Simulation summary

| formula | space group | case | functional | remark | ⁹¹Zr dipolar hyperfine term T (A∥ = a_iso + 2T) [MHz] |
|---|---|---|---|---|---|
| monoclinic ZrO2 | P21/c | N on O's site next to interstitial H, charge -1, spin 1/2, on the O site with 3 Zr at a mean 2.09 Å, about C1 symmetry, nucleus: Zr with 7 O at 2.03 to 2.30 Å, 3.97 Å from the atom with the most spin | PBEsol on HSE06 geometries | hardly checked against measurements for such a metal; this charge is never the stable one; the orbital term is left out, and may be large; the isotropic part lacks core polarization | 1.26 |
| HfZrO4 | Pc | Ti on Hf's site, polar orthorhombic phase, Hf and Zr in alternate (001) planes, charge +2, spin 1, about C1 symmetry, nucleus: Zr with 7 O at 2.10 to 2.23 Å, 2.19 Å from the atom with the most spin | r2SCAN on HSE06 geometries | hardly checked against measurements for such a metal; a lower, rearranged state exists; the isotropic part lacks core polarization; in a test radical the isotropic part was over 25% off the all-electron value | 0.27 |